DFT results

formula & case & functional & result \\
\hline
fourth transition state in the aqueous cleavage of the Si-O bond of Si(OSiH3)F2-OSiH3 (a cluster model of SiO2) by water (helped by NH4⁺) & 3 further explicit waters, etchant at 1 mol/L, associative path; at this point: Si-O breaks & B3LYP-D4/C-PCM & r(Si–O_leaving) 2.280 Å; imaginary frequency (absolute value) 152 cm-1 \\
first TS on the Si–O cleavage pathway for F⁻ attack on the SiO$_2$ model cluster Si(OSiH$_3$)$_3$-OH in aqueous solution & 3 further explicit waters, etchant at 1 mol/L, associative path; at this point: Si-F forms & B3LYP-D4/C-PCM & r(Si–O_leaving) 1.632 Å; imaginary frequency (absolute value) 125 cm-1; Si···F distance for the bond being formed 2.285 Å; angle between the forming bond and the leaving-group bond 83 ° \\
first reaction intermediate formed when HF breaks the Si-O bond of Si(OSiH$_3$)(OH)$_2$-OSiH$_3$ (a model cluster for SiO$_2$) in water & 2 further explicit waters, etchant at 1 mol/L, associative path; at this point: adduct & B3LYP-D4/C-PCM & r(Si–O_leaving) 1.795 Å; Si–F bond distance (new bond) 1.736 Å; angle between the newly bound group and the leaving group at the reaction center 180 ° \\
third transition state in the aqueous cleavage of the Si-O bond of SiF2-O in the ring SiF2O(SiH2O)2 (a cluster model of strained SiO2) by acid hydrolysis with H3O⁺ & 3 further explicit waters, etchant at 1 mol/L, associative path; at this point: Si-O breaks and H transfer & B3LYP-D4/C-PCM & r(Si–O_leaving) 2.161 Å; imaginary frequency (absolute value) 106 cm-1 \\
fourth transition state in the aqueous cleavage of the Si-O bond of SiF3-OAs(OH)2 (a cluster model of arsenic-doped oxide) by HF & 3 further explicit waters, etchant at 1 mol/L, associative path; at this point: H transfer & B3LYP-D4/C-PCM & r(Si–O_leaving) 1.973 Å; imaginary frequency (absolute value) 449 cm-1 \\
the second intermediate in the aqueous cleavage of the Si-O bond of Si(OH)3-OB(OH)3⁻ (a cluster model of borosilicate glass) by H3PO4 & 3 further explicit waters, etchant at 1 mol/L, associative path; at this point: adduct & B3LYP-D4/C-PCM & r(Si–O_leaving) 1.915 Å \\
intermediate of the Si(OSiH$_3$)$_3$-OH + H$_2$SO$_4$ reaction (SiO$_2$ cluster model, Si–O cleavage, in water) & 3 further explicit waters, etchant at 1 mol/L, its parts already together, associative path; at this point: adduct & B3LYP-D4/C-PCM & r(Si–O_leaving) 2.038 Å \\
first transition state in the aqueous cleavage of the Si-O bond of Si(OH)3-OSiH3 (a cluster model of SiO2) by two HF & 3 further explicit waters, etchant at 1 mol/L, its parts already together, associative path; at this point: Si-F forms and H transfer & B3LYP-D4/C-PCM & r(Si–O_leaving) 1.677 Å; imaginary frequency (absolute value) 141 cm-1; Si···F distance for the bond being formed 2.165 Å; angle between the forming bond and the leaving-group bond 178 ° \\
the first transition state in the aqueous cleavage of the Si-O bond of Si(OH)-O at a corner of the prism Si6O9, on the edge between its two triangles, whose other corners bear H (a cluster model of SiO2) by OH⁻ & 3 further explicit waters, etchant at 1 mol/L, associative path; at this point: Si-O forms and H transfer & B3LYP-D4/C-PCM & r(Si–O_leaving) 1.642 Å; imaginary frequency (absolute value) 210 cm-1; Si···O distance for the bond being formed 2.513 Å; angle between the forming bond and the leaving-group bond 83 ° \\
first intermediate in the aqueous cleavage of the Si-O bond of Si(OPO(OH)2)(OSiH3)2-OSiH3 (a cluster model of SiO2) by HF & 3 further explicit waters, etchant at 1 mol/L, associative path; at this point: adduct & B3LYP-D4/C-PCM & r(Si–O_leaving) 1.667 Å; Si–F bond distance (new bond) 1.746 Å; angle between the newly bound group and the leaving group at the reaction center 90 ° \\
IM2 (aqueous Si–O cleavage by H$_2$F$_3$⁻, SiF$_3$-OSi(OH)$_3$ cluster model of SiO$_2$) & 3 further explicit waters, etchant at 1 mol/L, associative path; at this point: adduct & B3LYP-D4/C-PCM & r(Si–O_leaving) 1.741 Å \\
transition state 2 of the SiF$_3$-OSi(OH)F$_2$ + OH⁻ reaction in aqueous solution (Si–O scission, cluster model of SiO$_2$) & 3 further explicit waters, etchant at 1 mol/L, associative path; at this point: 3 H transfers & B3LYP-D4/C-PCM & r(Si–O_leaving) 1.656 Å; imaginary frequency (absolute value) 553 cm-1 \\
third transition state in the aqueous cleavage of the Si-O bond of Si(OSiH3)F2-OSiH3 (a cluster model of SiO2) by water & 3 further explicit waters, in pure water, associative path; at this point: H transfer & B3LYP-D4/C-PCM & r(Si–O_leaving) 1.816 Å; imaginary frequency (absolute value) 484 cm-1 \\
first activated complex formed when an aqueous OH⁻ ion breaks the silicon–oxygen bond of the SiO$_2$ model compound Si(OH)$_2$F-OSi(OH)$_3$ & 1 further explicit water, etchant at 1 mol/L, associative path; at this point: Si-O forms and H transfer & B3LYP-D4/C-PCM & r(Si–O_leaving) 1.627 Å; imaginary frequency (absolute value) 139 cm-1; Si···O distance for the bond being formed 2.208 Å; angle between the forming bond and the leaving-group bond 87 ° \\
first intermediate in the aqueous cleavage of the Si-O bond of Si(OH)3-OSi(OH)3 (a cluster model of SiO2) by water (helped by NH4⁺) & 3 further explicit waters, etchant at 1 mol/L, associative path; at this point: adduct & B3LYP-D4/C-PCM & r(Si–O_leaving) 1.643 Å \\
the third transition state in the aqueous cleavage of the Si-O bond of SiF3-OSiH3 (a cluster model of SiO2) by HF with H3PO4 & 3 further explicit waters, etchant at 1 mol/L, its parts already together, associative path; at this point: 2 H transfers & B3LYP-D4/C-PCM & r(Si–O_leaving) 1.791 Å; imaginary frequency (absolute value) 584 cm-1 \\
second intermediate in the aqueous cleavage of the Si-O bond of Si(CH2SiH3)(OH)2-OSiH3 (a cluster model of a low-k film or a silane's monolayer) by H3PO4 & 3 further explicit waters, etchant at 1 mol/L, associative path; at this point: adduct & B3LYP-D4/C-PCM & r(Si–O_leaving) 1.731 Å \\
the third intermediate in the aqueous cleavage of the Si-O bond of SiF3-OSi(NH2)3 (a cluster model of silicon oxynitride) by F⁻ & 3 further explicit waters, etchant at 1 mol/L, associative path; at this point: adduct & B3LYP-D4/C-PCM & r(Si–O_leaving) 1.780 Å \\
intermediate in the aqueous cleavage of the Si-O bond of Si(OSiH3)2(SiH3)-OSiH3 (a cluster model of silicon's native oxide) by HF2⁻ & 3 further explicit waters, etchant at 1 mol/L, associative path; at this point: adduct & B3LYP-D4/C-PCM & r(Si–O_leaving) 1.764 Å; Si–F bond distance (new bond) 1.801 Å; angle between the newly bound group and the leaving group at the reaction center 179 ° \\
SiO$_2$ model cluster Si(OH)$_2$F-OSi(OH)$_3$ at the first transition state of its silicon–oxygen bond cleavage by H$_2$SO$_4$ in aqueous medium & 3 further explicit waters, etchant at 1 mol/L, its parts already together, associative path; at this point: Si-O forms and H transfer & B3LYP-D4/C-PCM & r(Si–O_leaving) 1.650 Å; imaginary frequency (absolute value) 706 cm-1; Si···O distance for the bond being formed 1.986 Å; angle between the forming bond and the leaving-group bond 85 ° \\
the reactant complex of the gas-phase reaction Si(OCH3)3(CH2CH2CH3) + cyclo[OSiH2OSiH2] → Si(OCH3)2(CH2CH2CH3)(OSiH2OSiH2OCH3) & singlet; second reactant: a molecular model of a siloxane ring of two Si; surface modeled: silica & ωB97X-D3(BJ) & bond distance d_Si–O of the longer bond created by the reaction 2.80 Å; Si–O bond order (Mayer) for the longer of the bonds formed in the reaction 0.05 \\
transition state of the gas-phase silylation Ir(acac)(cod) + Si2H6 → Ir(SiH3)(cod) + SiH3OC(CH3)(CHC(CH3)(O)) & singlet path, step 2 of 2; acac: acetylacetonate, cod: 1,5-cyclooctadiene & ωB97X-D3(BJ) & d(Si–O) for the bond formed by the reaction 1.75 Å; Mayer bond order (MBO) of the Si–O bond created during the reaction 0.79 \\
the transition state of the gas-phase reaction Si(CH3)3(OCH3) + cyclo[CH2SiH2CH2SiH2] → Si(CH3)3(CH2SiH2CH2SiH2OCH3) & singlet path; second reactant: a molecular model of a carbosilane ring of two Si; surface modeled: a low-k organosilicate & ωB97X-D3(BJ) & bond-breaking Si···O distance 1.81 Å; bond order (Mayer) of the Si–O bond undergoing cleavage 0.65; bond-breaking Si···C distance 2.38 Å; bond order (Mayer) of the Si–C bond undergoing cleavage 0.44; incipient Si–C bond distance 2.49 Å; Mayer bond index for the forming Si-C bond 0.39 \\
the second transition state in the aqueous cleavage of the Si-O bond of Si(OSiH3)(OH)2-OSiH3 (a cluster model of SiO2) by NH2O⁻ & 3 further explicit waters, etchant at 1 mol/L, associative path; at this point: Si-O breaks & B3LYP-D4/C-PCM & r(Si–O_leaving) 2.369 Å; imaginary frequency (absolute value) 187 cm-1 \\
third transition state in the aqueous cleavage of the Si-O bond of Si(OH)3-OAs(OH)2 (a cluster model of arsenic-doped oxide) by water & 3 further explicit waters, in pure water, associative path; at this point: Si-O breaks and H transfer & B3LYP-D4/C-PCM & r(Si–O_leaving) 1.878 Å; imaginary frequency (absolute value) 528 cm-1 \\
first transition state in the aqueous cleavage of the Si-O bond of SiF3-OPO(OH)2 (a cluster model of phosphosilicate glass) by water & 3 further explicit waters, in pure water, associative path; at this point: Si-O forms & B3LYP-D4/C-PCM & r(Si–O_leaving) 1.607 Å; imaginary frequency (absolute value) 86 cm-1; Si···O distance for the bond being formed 2.371 Å; angle between the forming bond and the leaving-group bond 80 ° \\
first transition state in the aqueous cleavage of the Si-O bond of Si(OH)-O at a corner of the prism Si6O9, on the edge between its two triangles, whose other corners bear H (a cluster model of SiO2) by water (helped by H3PO4) & 3 further explicit waters, etchant at 1 mol/L, associative path; at this point: Si-O forms & B3LYP-D4/C-PCM & r(Si–O_leaving) 1.632 Å; imaginary frequency (absolute value) 95 cm-1; Si···O distance for the bond being formed 2.515 Å; angle between the forming bond and the leaving-group bond 77 ° \\
fourth transition state in the aqueous cleavage of the Si-O bond of Si(OH)2-O in the ring Si(OH)2O(SiH2O)4 (a cluster model of SiO2) by water & 3 further explicit waters, in pure water, associative path; at this point: Si-O breaks & B3LYP-D4/C-PCM & r(Si–O_leaving) 2.218 Å; imaginary frequency (absolute value) 123 cm-1 \\
reactant complex of the gas-phase reaction Si(OCH3)3(CH2CH2CH3) + Si(O)(OSiH3)2 → Si(OCH3)(OSiH3)2(OSi(OCH3)2(CH2CH2CH3)) & singlet; second reactant: a molecular model of a silanone, which is an Si=O; surface modeled: silica & ωB97X-D3(BJ) & interatomic distance R(Si-O) for the bond cleaved during the reaction 1.76 Å; Mayer bond order of the Si–O bond broken in the reaction 0.75; r(Si–O) for the shorter of the bonds formed in the reaction 1.79 Å; MBO of the shorter Si–O bond formed by the reaction 0.65; bond distance d_Si–O of the longer bond created by the reaction 2.90 Å; Si–O bond order (Mayer) for the longer of the bonds formed in the reaction 0.09 \\
second transition state in the aqueous cleavage of the Si-O bond of Si(CH3)3-OSi(CH3)3 by OH⁻ & 3 further explicit waters, etchant at 1 mol/L, associative path; at this point: Si-O breaks & B3LYP-D4/C-PCM & r(Si–O_leaving) 2.251 Å; imaginary frequency (absolute value) 102 cm-1 \\
fourth transition state in the aqueous cleavage of the Si-O bond of SiF3-OSi(OH)2F (a cluster model of SiO2) by H3PO4 & 3 further explicit waters, etchant at 1 mol/L, associative path; at this point: Si-O breaks and H transfer & B3LYP-D4/C-PCM & r(Si–O_leaving) 2.567 Å; imaginary frequency (absolute value) 348 cm-1 \\
first-formed intermediate in the aqueous reaction of H$_2$F$_3$⁻ with the SiO$_2$ model cluster Si(OH)F$_2$-OSiH$_3$ that breaks the silicon–oxygen bond & 3 further explicit waters, etchant at 1 mol/L, associative path; at this point: adduct & B3LYP-D4/C-PCM & r(Si–O_leaving) 1.679 Å \\